BEEF-vdW on rev-vdW-DF2 geometries gives an ordered monolayer of the alcohol C10H5F17O (R-OH → RO* + ½ H2, R = 1H,1H,2H,2H-perfluorodecyl) on bare (111)-oriented iridium surface (remark: this kind of calculation missed its lab check) an energetically most favorable coverage on a per-molecule basis (out of 2.24, 2.62 and 3.14) of 3.14 molecules/nm².

r2SCAN on r2SCAN+rVV10 geometries predicts that a Si atom (bonded to 2 H and 2 N, and to 2 Cu of the surface) of intact adsorbed SiH2(NMe2)2 on bare Cu(111) (coverage 1.14 per nm²) has a Q_Bader of Si (ground state) of 2.50 e, a QTAIM charge of Si in the presence of the core hole, including the hole's charge of 1.64 e and an extra electrons in the adsorbate's Bader volumes with the core hole relative to the ground state (overestimate of charge transfer) of 0.96.